Simulation summary

With r²SCAN, we obtain for Rh_Na (q = 0) (site 2 of 2) in Na₂LiRhCl₆ (sodium lithium rhodium chloride) [R3] (30-atom supercell) a net magnetic moment of the simulation cell (spin only) of 2 Bohr magnetons and a maximum local spin moment of 0.788 Bohr magnetons.